DFT results

formula	symmetry	case	theory	E_vac − EF [eV]
SmCo4Cu	P-6m2, hexagonal	(11-20) slab	DFT (r2SCAN)	3.82
Ti5In4Al	P4/mmm, tetragonal	(110) slab	DFT-PBEsol	4.15
CaCuBi	P63/mmc, hexagonal	(10-12) slab	DFT (r2SCAN)	3.47
YMnAl	Imma, orthorhombic	(121) slab	DFT (r2SCAN)	3.48
HfTi2N4	Cmcm, orthorhombic	(023) slab	r2SCAN+rVV10	5.83
ScNi5	P6/mmm	(20-21) surface	DFT (r2SCAN)	4.21
MoRhP	Pnma, orthorhombic	(111) slab	DFT (r2SCAN)	4.53
Li2NiGe2	I41/amd, tetragonal	(103) slab, treated as non-magnetic	DFT (r2SCAN)	3.30